1. diamond cubic silicon (space group Fd-3m), As on a lattice site complexed with the F interstitial, charge +1, spin 1/2, about Cs symmetry, nucleus: Si with 4 Si at 2.34 to 2.36 Å, 5.51 Å from the atom with the most spin, mean of 2 alike: HSE (remark: this charge is never the stable one; probably depends on the cell's size) N↑ − N↓ in the atom's Voronoi cell 0.012 electrons, s-projected spin magnetization within the atom's PAW sphere 0.003 electrons, local p-channel spin population (PAW-sphere projection) 0.004 electrons
2. monoclinic hafnia, Ru interstitial, charge +1, spin 1/2, about Ci symmetry, nucleus: Hf with 7 O at 2.07 to 2.26 Å and 1 Ru at 2.52 Å, 2.52 Å from the atom with the most spin, mean of 2 alike: HSE N↑ − N↓ in the atom's Voronoi cell -0.005 electrons, d contribution to the site's PAW-sphere spin magnetisation -0.006 electrons
3. 4H-silicon carbide, Si antisite on the C site, 4H polytype, charge +1, spin 1/2, on the quasi-cubic site of C, about C1 symmetry, nucleus: Si with 4 C at 1.88 to 1.90 Å, 4.78 Å from the atom with the most spin: r2SCAN on HSE06 geometries N↑ − N↓ in the atom's Voronoi cell 0.013 electrons